a-InZnO (In:Zn = 5:1), O atom (bonded to 3 In and 1 Zn; 2.85 Å from the defect) at an O vacancy holding one H (charge -1; as H on metal; the missing O was bonded to 4 In; nearest metals In at 1.9 Å, In at 2.0 Å, In at 2.3 Å, In at 2.9 Å and Zn at 3.7 Å)
functional: LAK on r2SCAN geometries
remark: such values missed their lab check; a learned potential made the glass; it may ionize in a larger cell; metals trap two of the electrons, and in HSE06 such forms are almost never as stable as charge +1
¹⁷O quadrupole coupling C_Q (eQV_zz/h): 4.29 MHz

a-GaZnO (Ga:Zn = 1:1), O atom (bonded to 3 Ga at 1.84 to 1.99 Å), quenched structure 7, no defects
functional: LAK on r2SCAN geometries
remark: such values missed their lab check; a learned potential made the glass
¹⁷O quadrupole coupling C_Q (eQV_zz/h): 3.73 MHz

amorphous phase of In-Ga-Zn-O with 1:4:1 cation stoichiometry, O atom (bonded to 2 In and 1 Ga; 3.24 Å from the defect) at an O vacancy with one H 2.0 Å away (charge -1; as H on metal; the missing O was bonded to 1 In and 2 Ga; the metals nearest to the vacant site are Ga at 1.5 Å, In at 1.6 Å, Ga at 2.3 Å, Ga at 3.3 Å and Zn at 3.6 Å)
functional: LAK on r2SCAN geometries
remark: such values missed their lab check; a learned potential made the glass; metals trap two of the electrons, and in HSE06 such forms are almost never as stable as charge +1
¹⁷O quadrupole coupling C_Q (eQV_zz/h): 5.12 MHz

a-GaZnO (Ga:Zn = 2:1), O atom (bonded to 2 Ga and 1 Zn; 3.17 Å from the defect) at an O vacancy (charge 0; the missing O was bonded to 2 Ga and 1 Zn; nearest metals Ga at 1.4 Å, Ga at 1.7 Å, Zn at 2.3 Å, Ga at 3.1 Å and Ga at 3.1 Å)
functional: HSE06 on r2SCAN geometries
remark: such values missed their lab check; a learned potential made the glass
¹⁷O quadrupole coupling C_Q (eQV_zz/h): 5.09 MHz